DFT results

formula	symmetry	case	theory	formation energy [eV]
Sc4O3S3	R32	neutral O vacancy, 30-atom cell, from the pure elements	MACE-MPA-0 (machine-learned potential)	6.04